First-principles data

Calculations on CuLa2N3 [Immm] (biaxial ε∥ = +1.2%, (100) plane) with HSE06 yield a magnetization M of 0.04 Bohr magnetons per atom. With PBEsol, we obtain for Co5CuAl4 [P4/mmm] a magnetization M of 0.07 Bohr magnetons per atom. With PBEsol, we obtain for CrCoCuCd [P4/nmm] (on the lattice of CrCoCuIn) a magnetization M of 0.78 Bohr magnetons per atom. With HSE03, we obtain for Te2Ti [Pa-3] a magnetization M of 0.67 Bohr magnetons per atom. With TM, we obtain for Fe2PtCu8 [C2/m] a magnetization M of 0.52 Bohr magnetons per atom. With PBEsol, we obtain for FeIr3V2 [Cmmm] a magnetization M of 0.05 Bohr magnetons per atom. With WC, we obtain for hcp Ni [P63/mmc] a magnetization M of 0.60 Bohr magnetons per atom. In the lab, Ni (Fm-3m) shows a saturation moment per atom of 0.6 μB (bulk). Calculations on Co5CuIn6 [Cmmm] with r2SCAN yield a magnetization M of 0.43 Bohr magnetons per atom. With r2SCAN, we obtain for Al2MnO6Sn [R3] a magnetization M of 0.50 Bohr magnetons per atom. With PBEsol, we obtain for CoNi3Cu4 [R3m] a magnetization M of 0.31 Bohr magnetons per atom. Calculations on Mn2NbS4 [C2/m] with r2SCAN (remark: doubtful: it relaxed to a cell whose proportions differ from the given one's by over 8%) yield a magnetization M of 1.31 Bohr magnetons per atom. Calculations on F6GeMn [P-1] with PBEsol yield a magnetization M of 0.00 Bohr magnetons per atom. With r2SCAN, we obtain for Co2Cu8Pt [C2/m] a magnetization M of 0.35 Bohr magnetons per atom. Calculations on Ba2NiPdSb2 [P-6m2] with HSE12 yield a magnetization M of 0.20 Bohr magnetons per atom. With HSE06, we obtain for CuFe3Ni7Pt [Pmmm] a magnetization M of 1.37 Bohr magnetons per atom. Calculations on Zr2TiVS8 [P-3m1] (at 1 GPa) with LDA yield a magnetization M of 0.08 Bohr magnetons per atom.